Computed values

Task: estimate the r²SCAN+rVV10 result for single Mn atom on free-standing monolayer 1H-WSe2 with a V_WSe3 vacancy complex (one W and three neighbouring Se, cut from the upper face) (remark: not checked against measurements; leaving the opening costs more).
Answer: energy barrier for penetration through the sheet from above, measured from the landing site 0.07 eV and activation energy for passing through the sheet from below, starting from the landing site 0.03 eV

Task: estimate the HSE06 ΔSCF on r²SCAN+rVV10 geometries result for a Hf atom (in Cl3Hf; bonded to 3 Cl, and to O of the surface) of reacted HfCl4 (split into Cl3Hf (on O) and Cl (on Si)) on dehydrated amorphous SiO2 with strained, exposed Si sites and 1.4 free OH/nm² (areal coverage of 0.69 per square nanometer) (remark: its lab check passed, but had no case like this; one small patch, and a learned potential made the glass; the surface is metastable, as it has a lower form; its calibration, in a metal, may not carry over; other products may be lower; less sure for a transition metal in a compound).
Answer: Hf 4f7/2 binding energy (referenced to the vacuum level of the adsorbate-free surface, calibrated to one measured line) 23.40 eV

Q: What does r²SCAN+rVV10 give for one Ta atom on free-standing monolayer GaS with one S vacancy in the upper face (where it lands from below) (remark: this method missed its lab check)?
A: The h above the central plane of the sheet is -3.96 Å.

Q: What does DD-PBE0 give for amorphous indium zinc oxide (1:2 In:Zn) with one O replaced by Cl (mean over sites, EF = E_CBM, vs. ½Cl2 and ½O2) (remark: a learned potential made the glass; not checked against measurements; some of its traps are shallow in r2SCAN, and may ionise in a larger cell)?
A: The formation energy of the defect in the -1 charge state is 2.57 eV.

Task: estimate the r²SCAN+rVV10 result for tetrakis(tert-butoxo)hafnium adsorbed on a full inhibitor layer of aniline (bound by aniline + OH* → C6H6N* + H2O; 4.2 per nm²) on amorphous HfO2 with 6.7 OH per nm² (1.19 nm² cell) (remark: crowded by its periodic images; one patch of a glass that a learned potential made).
Answer: minimum Hf(molecule)–H(inhibitor) distance 3.35 Å, precursor Hf height relative to the top of the undisturbed layer (highest heavy atom) 1.7 Å and Bader charge of the adsorbate 0.00 e

Q: What does rev-vdW-DF2 give for Cu self-diffusion along the coherent interface of Cu(111) with two sheets of h-BN (1:1 lattice match, 0° rotation, strains of 0.7% and 0.7% in BN) (remark: the same calculation in r2SCAN missed its lab check; an idealized interface)?
A: The Cu vacancy formation energy is 0.84 eV and the energy of formation of a Cu self-interstitial is 1.18 eV.

Q: What does r²SCAN on r²SCAN+rVV10 geometries give for a surface O atom (bonded to H and 2 Zn; accepting an H bond from O; 1.8 Å below the surface's top heavy atom; one of 2 alike) of OH-terminated amorphous InGaZnO4 (6.9 OH nm⁻²) (remark: one small patch, and a learned potential made the glass; the surface is metastable, as it has a lower form)?
A: The Bader atomic charge q(O) in the electronic ground state is -1.29 e and the Q_Bader of O (final state, incl. core-hole charge) is -0.81 e.

Task: estimate the DFT-LDA result for gadolinium- and scandium-doped Pca2_1 ZrO2 with the two dopants on 3.12% and 3.12% of the cation sites respectively and 1.56% of the O sites vacant for charge compensation (zero stress, one Zr30GdScO63 SQS supercell, coherent switching path through the t-phase) (remark: not checked against measurements).
Answer: polarization reversal barrier 27.0 meV per formula unit, end-point energy difference of the switching path (final minus initial) at fixed dopant arrangement 8.1 meV per formula unit and spontaneous polarisation along c, taken as half the switched charge 51.5 μC/cm2

Task: estimate the GGA-PBEsol result for LiMgAuSn (F-43m, No. 216) (relaxed using the r2SCAN functional) (remark: the lattice has imaginary phonons at 295 K in one or more functionals).
Answer: average Fermi velocity 9.54 ×10⁵ m/s

Task: estimate the r²SCAN result for wurtzite GaN with In on 8.33% of the cation sites (stress-free, one quasi-random Ga44In4N48 cell) (remark: not checked against measurements).
Answer: unit-cell parameter a 3.214 Å and lattice constant c 5.229 Å

Task: estimate the transition-state theory on rev-vdW-DF2//r²SCAN+rVV10 result for the reaction CoCp(CO)2 → Co(C5H5)(CO)* + CO (CoCp(CO)2 = dicarbonyl(cyclopentadienyl)cobalt) on Cu2O(100) with 5.6 bridging OH per 100 Å² (model for the native oxide on copper) (A = 1.43 nm², P = 10 Pa) (remark: not checked against measurements; a structure isn't fully relaxed).
Answer: −kB d ln k_des/d(1/T) of the gaseous product at 250 °C 0.45 eV and log10 of the rate coefficient for desorption of the gaseous product in s⁻¹ at 250 °C 11.1

Q: What does scalar-relativistic r²SCAN give for an isolated pair of neutral H and Lu atoms (lowest electronic state found)?
A: The excitation energy from the lowest to the next electron configuration found at 0.07 Å is 0.02 eV, the excitation energy from the lowest to the next electron configuration found at 0.1 Å is 0.01 eV, the excitation energy from the lowest to the next electron configuration found at 0.125 Å is 0.01 eV, the excitation energy from the lowest to the next electron configuration found at 0.15 Å is 0.03 eV, the excitation energy from the lowest to the next electron configuration found at 0.2 Å is 0.05 eV and the excitation energy from the lowest to the next electron configuration found at 0.25 Å is 0.09 eV.